Compound	Space group	Method	Theoretical band gap [eV]	lab value
Nb2Pt	P4/nmm	DFT (LDA)	0.0	Nb2Pt (P42/mnm): band gap = 0 eV (a metal, no gap)